Simulation summary

1. GaAs doped to 10^16.1 cm⁻³ with beryllium, grown at 750 °C in 10^−1 bar of hydrogen with the anion chemical potential a fraction 0.2 of the way from the anion-poor to the anion-rich limit, and subsequently annealed at 400 °C: VASP (PBEsol) log10 of the free hole concentration p in cm⁻³ 16.57, thermal ionisation energy of the acceptor 0.0202 eV, supersaturation of the dopant -1.25 eV
2. 10^20.56 cm⁻³ Nb-doped WS2 from growth at 650 °C and anion share 0.3: VASP (PBEsol with hybrid band edges) log10 of the free hole concentration p in cm⁻³ 20.56, supersaturation of the dopant 0.502 eV
3. 4H polytype of SiC containing 10^18.35 Al dopant atoms/cm³ after growth at 1200 °C with anion share 0.9: VASP (PBEsol with hybrid band edges) log10 of the free hole concentration p in cm⁻³ 16.13, thermal ionisation energy of the acceptor 0.354 eV, log10 of the compensating charge density in cm⁻³ 14.51, supersaturation of the dopant -0.0629 eV
4. GaP doped to 10^19.88 cm⁻³ with beryllium, grown at 1000 °C in 10^−1 bar of hydrogen with the anion chemical potential a fraction 0.6 of the way from the anion-poor to the anion-rich limit, and subsequently annealed at 550 °C: VASP (PBEsol) log10 of the free hole concentration p in cm⁻³ 19.88, log10 of the compensating charge density in cm⁻³ 15.86, supersaturation of the dopant -0.227 eV
5. ZnTe, doped with 10^19.8 cm⁻³ P, grown at 1000 °C with anion share 0.4: our DFT code (r2SCAN) log10 of the free hole concentration p in cm⁻³ 19.80, thermal ionisation energy of the acceptor 0.0447 eV, log10 of the compensating charge density in cm⁻³ 14.36, supersaturation of the dopant -0.262 eV
6. GaP, doped with 10^18.1 cm⁻³ Be, grown at 480 °C with anion share 0.8 and 10^−3.5 bar of hydrogen, annealed at 350 °C: VASP (PBEsol) log10 of the free hole concentration p in cm⁻³ 18.00, supersaturation of the dopant -0.155 eV
7. 10^18.93 cm⁻³ Cd-doped GaSb from growth at 700 °C and anion share 0.5: VASP (PBEsol with hybrid band edges) log10 of the free hole concentration p in cm⁻³ 18.98, thermal ionisation energy of the acceptor 0.0118 eV, log₁₀(solubility/cm⁻³) 19.82, supersaturation of the dopant -0.363 eV
8. Ge, doped with 10^20.45 cm⁻³ Ga, grown at 900 °C with 10^−4 bar of hydrogen, annealed at 600 °C: VASP (PBEsol with hybrid band edges) log10 of the free hole concentration p in cm⁻³ 20.45, thermal ionisation energy of the acceptor 0.00817 eV
9. GaAs with 20% InAs, doped with 10^19.6 cm⁻³ Be, grown at 900 °C with anion share 0.62 and 10^−1 bar of hydrogen, annealed at 725 °C: VASP (PBEsol) log10 of the free hole concentration p in cm⁻³ 19.60, log₁₀(solubility/cm⁻³) 20.76, supersaturation of the dopant -0.652 eV
10. 15% MoS2-alloyed WS2:Nb (N_Nb = 10^20.7 cm⁻³, T_growth = 1100 °C, anion share = 0.65): VASP (PBEsol) log10 of the free hole concentration p in cm⁻³ 20.70, thermal ionisation energy of the acceptor 0.108 eV, supersaturation of the dopant -0.119 eV
11. silicon containing 10^20.37 gallium atoms per cm³, grown in a 10^0 bar hydrogen atmosphere at 1200 °C and then heat-treated at 600 °C: VASP (PBEsol with hybrid band edges) log10 of the free hole concentration p in cm⁻³ 20.37, thermal ionisation energy of the acceptor 0.0431 eV, log10 of the compensating charge density in cm⁻³ 17.85, supersaturation of the dopant 0.200 eV
12. Si with 45% Ge, doped with 10^15.1 cm⁻³ B, grown at 700 °C with 10^−2 bar of hydrogen, annealed at 675 °C: VASP (PBEsol with hybrid band edges) log10 of the free hole concentration p in cm⁻³ 15.10, log₁₀(solubility/cm⁻³) 18.74
13. BP, doped with 10^17 cm⁻³ Be, grown at 1100 °C with anion share 0.5: VASP (PBEsol with hybrid band edges) log10 of the free hole concentration p in cm⁻³ 16.93
14. germanium-doped BP containing 40 mol% BAs, with a dopant concentration of 10^16.8 cm⁻³, after growth in 10^−3 bar of hydrogen at 850 °C and anion share 0 followed by annealing at 575 °C: HSE06 (33% exact exchange in cubic BN) defect energies in mass action log10 of the free hole concentration p in cm⁻³ 16.70, log₁₀(solubility/cm⁻³) 17.35, supersaturation of the dopant -0.197 eV
15. 10^16 cm⁻³ Zn-doped GaSe from growth at 450 °C and anion share 0.9: VASP (PBEsol with hybrid band edges) log10 of the free hole concentration p in cm⁻³ 15.24, thermal ionisation energy of the acceptor 0.239 eV, log10 of the compensating charge density in cm⁻³ 14.91, log₁₀(solubility/cm⁻³) 15.81, supersaturation of the dopant 0.0523 eV
16. SnS, doped with 10^19.46 cm⁻³ Na and 10^19.4 cm⁻³ Pb, grown at 350 °C with anion share 1: VASP (PBEsol with hybrid band edges) log10 of the free hole concentration p in cm⁻³ 19.46, thermal ionisation energy of the acceptor 0.00140 eV, log10 of the compensating charge density in cm⁻³ 12.44, log₁₀(solubility/cm⁻³) 19.87, supersaturation of the dopant -0.118 eV